Crystal  Symmetry  Case  Theory  Remark  Result  experiment
KRbSr₂Cl₆  Cmmm  -  GGA-PBE  doubtful: the cell and its end members may not have kept one structure  E_mix (ref. RbSrCl₃ and KSrCl₃, both P4/mbm) 0.574 meV/atom  -
HfZrO₂STe  P2₁  -  LDA  -  ρ 7.896 g/cm³; mean nearest-neighbour distance 2.266 angstrom; cell length a 5.747 angstrom; lattice parameter b 5.770 angstrom; lattice constant c 5.854 angstrom; lattice angle β of the conventional cell 91.77 degrees  -
SnHgSeTe  R3m  -  PBE+D3(BJ)  -  mean carrier speed at the Fermi energy 2.597 10⁵ m/s  -
TaZrCN  P4/mmm  -  vdW-DF-cx  -  DOS near E_F (about ±0.4 eV) 0.321 states/eV per atom  -
Ni₆AlSi  P4/mmm  -  LDA  doubtful  DOS near E_F (about ±0.4 eV) 0.697 states/eV per atom  -
WMoO₄  Cm  two-dimensional structure, 2 layers  HSEsol  -  calculated bandgap 1.57 eV  -
TiMoN₂  P6̄m2  (112̄0) slab, 8.6 Å film  r2SCAN+rVV10  doubtful: it includes the strain energy of another functional's geometry  surface energy per unit area 3.16 J m-2  -
B20 cobalt monogermanide  P2₁3  (001) slab, 4.6 Å film  MACE-MPA-0 (machine-learned potential)  -  surface energy per unit area 1.24 J m-2  -
HfSn₂S₄Se₂  -  neutral tin-site vacancy (next to 3 S and 3 Se) in a sheet, 27-atom cell, from the pure elements  GGA-PBE  -  defect formation enthalpy ΔH_f 2.31 eV  -
HfZr₃O₈  Pmm2  yttrium substituting for zirconium (site 2 of 2), 1 in 6  RPBE  doubtful: the moment doesn't fit the electron count, so bands are partly filled on this k-mesh  M_tot per cell 0.793 μB; maximum spin magnetic moment on a single atom 0.121 μB  -
LaSO  Cmce  (110) slab, 5.4 Å film  HSE06+D3(BJ)  -  ionisation energy 4.62 eV  -
Cu₄Al  R3̄m  (101̄1) slab, 9.0 Å film  r²SCAN  -  DOS near E_F (about ±0.2 eV) 0.330 states/eV per atom  -
Cr  -  (001) film, about 10 Å thick, with Co for the outermost Cr  GGA-PBE  -  mean nearest-neighbour distance 2.419 angstrom; vertical height h between the lowest and highest atoms 8.257 angstrom; nearest-neighbour separation between a substitutional atom and the host film 2.385 angstrom  -
Ti₂WMoAl₁₂  I4/mmm  neutral molybdenum on the titanium site, 32-atom cell, from the pure elements  GGA-PBEsol  -  defect formation enthalpy ΔH_f 0.45 eV  -
monoclinic zirconia  P2₁/c  (010) slab, 5.2 Å film  GGA-PBE  -  EA 1.71 eV  ZrO2 (phase not stated): electron affinity 2.5 eV
Nb2Mo2Se5Te3  Pm  neutral Se vacancy (site 5 of 5), 24-atom cell, from the pure elements  PET-OMAD-S (machine-learned potential)  doubtful: it includes the strain energy of another functional's geometry  defect formation enthalpy ΔH_f 2.77 eV  -
calcium diazenide  I4/mmm  (100) slab, 5.3 Å film  MACE-MPA-0 (machine-learned potential)  -  surface energy per unit area 0.45 J m-2  -
Zn₂STe  P3m1  (112̄0) slab, 8.1 Å film  HSE06  -  EA 3.04 eV  -
alpha-quartz silica  P3₁21  neutral oxygen-site vacancy, 27-atom cell  HSE06@PBE  -  calculated widest DOS gap near the Fermi level E_F 6.960 eV; calculated E_LUMO − E_HOMO 6.960 eV  undoped SiO2 (quartz, P3121): band gap 9.0 eV (approximate)
HfZr5N6  C2/m  (100) surface, 6.9 Å film  r²SCAN  doubtful: it includes the strain energy of another functional's geometry  surface energy per unit area 1.60 J m-2  -
Ba2ZnCdO2Se2  Pm  -  PW91  -  average electron effective mass 0.28 m_0  -
Sc₂InN₃  P3̄m1  -  GGA-PBEsol  -  cell length a 3.217 angstrom; lattice constant c 7.765 angstrom; ρ 5.889 g/cm³; mean nearest-neighbour distance 2.246 angstrom; minimum distance between any two atoms 2.228 angstrom  -
Ca2P  R-3m  (11-20) surface, 6.2 Å film  GGA-PBEsol  -  vacuum work function 2.81 eV  -
NbVO₅  Pmn2₁  -  GGA-PBE  -  cell length a 3.721 angstrom; lattice parameter b 4.088 angstrom; lattice constant c 12.43 angstrom; ρ 3.933 g/cm³; mean nearest-neighbour distance 1.773 angstrom; minimum distance between any two atoms 1.603 angstrom  -